Formula & Case & Functional & Remark & Result \\
\hline
NiSi$_2$(111) slab with one I atom substituted at the Ni site 3.8 Å below its Si-terminated surface & iodine relaxes away from the ideal site & RPBE on rescaled rev-vdW-DF2 geometries & the same calculation in rev-vdW-DF2 missed its lab check on pure metals; a host atom moved far off its site; metastable, as a structure with a displaced host atom lies lower & formation energy of substitutional I on the Ni site, with μ_I from gas-phase HI − ½ H$_2$ and μ_Ni from ferromagnetic bulk Ni 6.57 eV \\
the gas-phase ion-pair formation e⁻ + GeH3(OH) → GeH3⁺ + OH⁻ + e⁻ & - & CCSD(T)//ωB97X-D3(BJ) & not checked against measurements & reaction threshold energy from thermochemistry at 0 K 10.47 eV \\